DFT results

formula; space group; method; ρ [g/cm³]; energy relative to the most stable decomposition products [meV/atom]; atomisation energy per atom [eV atom⁻¹]
HfNF; R-3m; r2SCAN+rVV10; 10.26; 38; 6.98